compound; system; theory; remark; energy of the transition state with respect to the separated reactants [eV]; activation barrier relative to the adsorbed state [eV]; ETS(inhibited) − ETS(uninhibited), each at its best site [eV]
bare Mo(110); "reaction Hf(NMe2)4 → Hf(NMe2)3* + NMe2* (Hf(NMe2)4 = tetrakis(dimethylamido)hafnium) at a full inhibitor layer of aniline (bound by aniline → C6H6N* + ½ H2; 2.6 per nm²), 1.54 nm² cell"; r2SCAN+rVV10; "not checked against measurements; from a constrained structure, not a true saddle"; 2.38; 3.27; 5.58
bare Ru(0001); "reaction HfCl4 → HfCl3* + Cl* at a full inhibitor layer of pyridine (bound by pyridine → pyridine*; 2.5 per nm²), less one molecule per cell,, 1.57 nm² cell"; r2SCAN+rVV10; "not checked against measurements; an unconfirmed saddle; the inhibitors move aside, over an unknown barrier"; -2.24; 0.99; 0.58